First-principles data

PBE0 gives a neutral O vacancy (site 2 of 3) in CeOS (space group P3m1) (36-atom cell) a theoretical electronic gap between occupied and empty levels of 0.844 eV, a net spin magnetic moment per cell of 2 μ_B and a highest spin moment of any atom of 0.841 μ_B. HSE06@PBE gives ordered Ga$_{0.5}$Al$_{0.5}$Sb (11-20) (space group R3m, No. 160) (8.6 Å film) a theoretical E$_g$ of 1.14 eV. rev-vdW-DF2 predicts that AlB2-type LuB$_2$ (11-20) (8.0 Å film) (remark: doubtful: it includes the strain energy of another functional's geometry) has an E$_{surf}$ of 2.77 J/m2. r2SCAN gives $\mathrm{Bi_{Ti}}$ in ordered Hf$_{0.5}$Ti$_{0.5}$O$_2$ (space group C2/m, No. 12) (16.7% Bi) a lattice parameter a of 12.82 Å, a lattice parameter b of 3.881 Å, a c lattice constant of 6.856 Å, an average nearest-neighbor distance at the 6-coordinate dopant site of 2.216 Å and a volume change per atom of 3.377 %. r2SCAN gives Mo$_4$S$_2$AsTe$_5$ (space group Cm, No. 8) (middle pair) (remark: doubtful: the moment doesn't fit the electron count, so bands are partly filled on this k-mesh) a net spin magnetic moment per cell of 1.004 μ_B and a highest spin moment of any atom of 0.165 μ_B. PBE gives neutral $\mathrm{H_{i}}$ in ordered Mg$_{0.5}$Cd$_{0.5}$Se (space group P3m1, No. 156) (36-atom cell) (remark: doubtful: the moment doesn't fit the electron count, so bands are partly filled on this k-mesh) a theoretical widest DOS gap near the Fermi level E$_F$ of 1.174 eV and a theoretical electronic gap between occupied and empty levels of 0.000 eV. r2SCAN predicts that Al$_6$P$_2$As$_3$Sb (0 1 0) (space group Cm, No. 8) (12.1 Å film) has an average distance from each atom to its closest neighbor of 2.396 Å, a slab thickness between the outermost nuclei of 10.66 Å and a minimum atomic pair distance r$_{min}$ of 2.294 Å. r2SCAN predicts that InGaAlAs$_3$ (0 1 0) (space group Imm2, No. 44) (8.2 Å film) has a theoretical E$_g$^dir of 1.536 eV.